Computed values

monoclinic VZn2AsO7 (C2/m), ordered, space group C2/m, 100% unlike pairs by PBE+U (remark: doubtful: it includes the strain energy of another functional's geometry) => energy relative to the Cm order 1.982 meV/atom
hexagonal ordered W0.5Mo0.5Co3 (P-6m2), (0001) biaxial strain, ε = -1% by DFT-LDA => net magnetic moment 0.10 μB per atom